With v2-sregTM, we obtain for the point defect $\mathrm{Sn_{Ga}}$ in trigonal Ba$_{2}$Mg$_{6}$Ga$_{3}$ [P31m] (1 in 9) a near-Fermi-level density of states (DOS, window half-width ≈ 0.4 eV) of 0.640 states/eV per atom.
With HLE17, we obtain for Se substituting for S in rock-salt YS [Fm-3m] (12.5% Se) a near-Fermi-level density of states (DOS, window half-width ≈ 0.4 eV) of 0.457 states/eV per atom.